At the DFT-HSE06 level, monoclinic ZrSnSi2CGe3 in Cm shows a theoretical Eg of 0.0 eV.
At the HISS+SOC level, tetragonal Ti3TaIn2 in P4/mmm (at 10 GPa) shows a theoretical Eg of 0.0 eV.
According to HISS, tetragonal Mo7Cu in P4/mmm has a theoretical Eg of 0.0 eV.
According to DFT-HSE06, trigonal ScCu2GaO4 in P-3m1 (at 12 GPa) has a theoretical Eg of 2.9 eV.